First-principles data

When monoclinic radium iron fluoride (RaFeF6) (C2/m, No. 12) is calculated with r2SCAN+U, the electron effective mass in a direction tilted 18 degrees from the a axis is 1.4 m₀, the electron effective mass along b is 5.5 m₀ and the electron effective mass along a direction 18° from the reciprocal axis c* is 7.1 m₀.

When triclinic K2Np3O8(TeO3)2 (P-1, No. 2) is calculated with r²SCAN, the electron mass 20° off the [1−1−1] direction is 7.5 m₀ and the electron mass 4° off the [111] direction is 22 m₀.

When tetragonal potassium actinium rhenium nitride (K2AcReN4) (I-4, No. 82) is calculated with r²SCAN, the electron effective mass in the ab plane is 0.73 m₀ and the conduction-band effective mass along c is 1.4 m₀.

We ran r2SCAN+rVV10 on monoclinic strontium neodymium protactinium sulfide (Sr2NdPaS6) (P21/c, No. 14) and found that its electron m* (∥ a) is 34 m₀.

We ran r2SCAN+rVV10 on tetragonal Cs2TeBr2F4 (I4/mmm, No. 139) and found that its conduction-band effective mass along c is 0.26 m₀.

When monoclinic TeSO4 (C2/c, No. 15) is calculated with r2SCAN+rVV10, the mn* at 2° to the bc-plane normal is 0.93 m₀, the electron effective mass along b is 3.2 m₀ and the electron effective mass at 2° from the c axis is 26 m₀.

When C16H12CdN10S2 (P-1) is calculated with r2SCAN+rVV10, the electron effective mass in a direction tilted 4 degrees from the a axis is 2.6 m₀ and the me* at 4° from b is 6.8 m₀.

When C3H3N3S3 (P-1) is calculated with r2SCAN+rVV10, the electron effective mass m* along a direction tilted 18° from the reciprocal axis b* is 1.8 m₀, the electron mass 27° off the [10−1] direction is 1.8 m₀ and the electron mass 10° off the [1−11] direction is 3.6 m₀.

We ran r²SCAN on TbTaO4 (P2/c) and found that its electron effective mass at 37° from the c axis is 1.2 m₀, its mn* at 37° to the bc-plane normal is 2.3 m₀ and its electron effective mass along b is 2.5 m₀.

When CsRhS2 (R-3m) is calculated with r²SCAN, the electron effective mass in the ab plane is 0.42 m₀ and the conduction-band effective mass along c is 0.70 m₀.

We ran r2SCAN+rVV10 on orthorhombic cesium vanadium telluride (Cs2VTe3) (Cmcm, No. 63) and found that its conduction-band effective mass along c is 0.62 m₀, its electron m* (∥ a) is 23 m₀ and its electron effective mass along b is 39 m₀.

When tetragonal Ba8Bi4OF2 (I4/mmm, No. 139) is calculated with r2SCAN+rVV10, the electron effective mass in the ab plane is 0.40 m₀.

We ran r2SCAN+rVV10 on monoclinic Ba2GaAsO (P21/m, No. 11) and found that its electron effective mass along b is 0.15 m₀, its electron effective mass in a direction tilted 20 degrees from the a axis is 0.18 m₀ and its electron mass 7° off the [101] direction is 1.0 m₀.

When AgZnCl3 (C2/c) is calculated with r2SCAN+rVV10, the electron mass 23° off the [101] direction is 0.33 m₀, the electron mass 13° off the [10−1] direction is 0.35 m₀ and the electron effective mass along b is 0.38 m₀.

We ran r²SCAN on monoclinic silver scandium fluoride (Ag4ScF7) (C2/m, No. 12) and found that its electron effective mass along b is 0.48 m₀, its electron mass 26° off the [10−1] direction is 0.64 m₀ and its electron mass 28° off the [101] direction is 0.69 m₀.

We ran r2SCAN+rVV10 on monoclinic CuAsO4 (C2/m, No. 12) and found that its electron effective mass along b is 3.2 m₀, its electron effective mass at 4° from the c axis is 4.8 m₀ and its mn* at 4° to the bc-plane normal is 45 m₀.

When orthorhombic CsNbB2O6 (Pmn21, No. 31) is calculated with r²SCAN, the electron effective mass along b is 0.74 m₀, the conduction-band effective mass along c is 1.2 m₀ and the electron m* (∥ a) is 1.8 m₀.

When tetragonal iron tantalum molybdenum oxide (FeTaMoO6) (P42nm, No. 102) is calculated with r2SCAN+U, the electron effective mass in the ab plane is 2.0 m₀ and the conduction-band effective mass along c is 32 m₀.

When monoclinic copper fluoride (Cu2F5) (C2/c, No. 15) is calculated with r²SCAN, the mn* at 5° to the bc-plane normal is 0.69 m₀, the electron effective mass along b is 5.4 m₀ and the electron effective mass at 5° from the c axis is 12 m₀.

We ran r2SCAN+U+rVV10 on tetragonal thallium vanadium chloride (Tl2VCl4) (I4/mmm, No. 139) and found that its electron effective mass in the ab plane is 0.45 m₀ and its conduction-band effective mass along c is 22 m₀.

We ran r2SCAN+rVV10 on tetragonal Na2AgPSe4 (I-4, No. 82) and found that its electron effective mass in the ab plane is 1.2 m₀ and its conduction-band effective mass along c is 0.81 m₀.

We ran r²SCAN on monoclinic EuTiO3Cl (C2/m, No. 12) and found that its electron effective mass along b is 3.8 m₀, its electron effective mass in a direction tilted 15 degrees from the a axis is 8.3 m₀ and its electron effective mass along a direction 15° from the reciprocal axis c* is 23 m₀.

When monoclinic C4H4N2S2 (P21/c, No. 14) is calculated with r2SCAN+rVV10, the me* (⊥ bc) is 4.8 m₀, the conduction-band effective mass along c is 8.4 m₀ and the electron effective mass along b is 15 m₀.

When trigonal S (P3121, No. 152) is calculated with r2SCAN+rVV10, the electron effective mass in the ab plane is 2.7 m₀ and the conduction-band effective mass along c is 0.76 m₀.

We ran r²SCAN on monoclinic potassium lanthanum praseodymium oxide (K2LaPrO4) (P2/m, No. 10) and found that its electron effective mass at 3° from the c axis is 0.72 m₀, its mn* at 3° to the bc-plane normal is 0.86 m₀ and its electron effective mass along b is 0.87 m₀.

We ran r2SCAN+rVV10 on monoclinic KZrPS5 (C2/m, No. 12) and found that its electron effective mass along b is 0.62 m₀, its electron effective mass in a direction tilted 5 degrees from the a axis is 4.5 m₀ and its electron effective mass along a direction 5° from the reciprocal axis c* is 14 m₀.

We ran r2SCAN+U on orthorhombic GdCo2CmO6 (Pmc21, No. 26) and found that its electron effective mass along b is 0.91 m₀, its conduction-band effective mass along c is 1.1 m₀ and its electron m* (∥ a) is 2.0 m₀.

We ran r²SCAN on hexagonal K3Ta3O6(BO3)2 (P-62m, No. 189) and found that its electron effective mass in the ab plane is 0.90 m₀ and its conduction-band effective mass along c is 0.40 m₀.

We ran r²SCAN on triclinic K2Cu3(SeO3)4 (P-1, No. 2) and found that its electron mass 2° off the [110] direction is 21 m₀.

When Sr2ZnSbN (P21/m) is calculated with r2SCAN+rVV10, the electron effective mass along b is 0.57 m₀, the mn* at 23° to the bc-plane normal is 0.64 m₀ and the electron effective mass at 23° from the c axis is 1.5 m₀.

We ran r2SCAN+rVV10 on monoclinic C4H4N2 (P21/c, No. 14) and found that its electron effective mass along b is 2.6 m₀, its electron effective mass along [101] is 17 m₀ and its electron effective mass along [10−1] is 22 m₀.

We ran r2SCAN+rVV10 on monoclinic C11H11N3O (P21, No. 4) and found that its electron effective mass along b is 7.7 m₀ and its electron mass 19° off the [101] direction is 13 m₀.